Computed values

ramsdellite TiO2, substitutional Cr on the Ti site, substitution level 1/8 / r2SCANh / calculated widest gap near the Fermi level: 2.000 eV / calculated gap between filled and empty levels: 2.000 eV / net spin moment of the cell: 2 μB / largest spin moment on one atom: 1.772 μB [measured: undoped TiO2 (phase not stated): band gap = 3.0 eV (bulk)]
Pb2GeTeSe2 (C2/m) / GGA-PBEsol / mean distance from Se to its 6 nearest neighbours: 2.984 Å
Bi2Ba4O (P2_1/m), neutral interstitial Cu, 28-atom supercell, referenced to the pure elements / GGA-PBEsol (remark: doubtful) / formation energy: 1.2 eV
InAuTe2 (Pccm), 2D form, N = 4 layers / r2SCAN+rVV10 / cleavage energy: 0.3 J/m²
Ti5Al2C2N (R-3m), Hf substituting for Ti (next to 3 C), 1 in 20 / r²SCAN / density of states within about 0.4 eV of the Fermi level: 0.371 states/eV per atom
CaTaIr (P4/nmm), (100) surface, 4.5 Å film / BEEF-vdW / work function: 3.0 eV
AuAg2In (I-4m2), (100) surface, 6.3 Å film / HISS / density of states within about 0.2 eV of the Fermi level: 0.244 states/eV per atom
arsenopyrite-type FeAsSe, (010) surface plane, 8.7 Å thick / GGA-PBEsol / surface energy: 1.3 J/m²
Zn3Rh2IrZr3 (P-62m), (10-10) surface plane, 18.8 Å thick / optB88-vdW (remark: doubtful: it includes the strain energy of another functional's geometry) / surface energy: 2.1 J/m²
Al3NiPtRh (P4mm) / SevenNet-0 (machine-learned potential) / bulk modulus: 171 GPa
Hg4BeTe5 (Cm), (010) surface plane, 8.9 Å thick / r2SCAN+D4 / electron affinity: 4.1 eV
AlV5 (C2/m), substitutional Mo on the vanadium site (site 1 of 3), substitution level 1/20 / optB86b-vdW / density of states within about 0.4 eV of the Fermi level: 1.117 states/eV per atom
ordered GaP0.2Sb0.8 (I-4), substitutional Ge on the Ga site (next to 4 Sb), substitution level 1/20 / r²SCAN (remark: doubtful) / substitution energy: 1.2 eV
CoRh2W, (100) slab, ~8 Å thick ({0001} of the parent hexagonal lattice), outermost Co replaced by Cu / DFT-LDA / calculated band gap: 0.0 eV
AlHf6N (R-3), (11-20) surface plane, 8.3 Å thick / r²SCAN / work function: 3.7 eV
SnPbO3 (C2/m), (100) surface plane, 12.5 Å thick / r²SCAN / electron affinity: 4.3 eV